[HSE06] Au2AgIn (Fm-3m, No. 225): calculated bandgap energy = 0.00 eV
[r²SCAN+rVV10] SnF2 (stannous fluoride) (C2/m, No. 12): calculated bandgap energy = 3.49 eV
[HSE06] Pb4CdF10 (R-3m): calculated bandgap energy = 5.13 eV
[r²SCAN+U] Mn7SbO8(AsO4) (Imma): calculated bandgap energy = 1.12 eV
[r²SCAN] Ti3Rh2Pd (P4/mmm, No. 123): calculated bandgap energy = 0.00 eV
[r²SCAN] La2Ag4Zn3In (P-4m2, No. 115): calculated bandgap energy = 0.00 eV
[HSE06] C16H10Cl4O6Zn (P-1): calculated bandgap energy = 4.28 eV
[HSE06] Rb2SnBr3Cl (Immm, No. 71): calculated bandgap energy = 1.58 eV